Computed values

| Compound | Symmetry | Method | V/N [A^3/atom] |
|---|---|---|---|
| SnH2 | I4/mmm, tetragonal | GGA-PBEsol | 12.1 |